When a sheet of Sb6Se2Te7 [Cm] (2 layers) is calculated with HSEsol, the computed smallest direct gap is 0.713 eV.
When an Ag6Au8Pt(10-11) slab [R-3] (11.7 Å thick film) is calculated with r2SCAN+SOC, the density of states within about 0.2 eV of the Fermi level is 0.268 states/eV per atom.
We ran r2SCAN+SOC on Hg4ZnCd5S6Te4 [Cm] (remark: doubtful: it includes the strain energy of another functional's geometry) and found that its energy of formation is -0.50 eV/atom.
When Li_Au (5-fold site) in CuAu3Ba2As4 [C222] (substituted fraction x = 1/9) is calculated with vdW-DF-cx, the density of states within about 0.4 eV of the Fermi level is 0.365 states/eV per atom.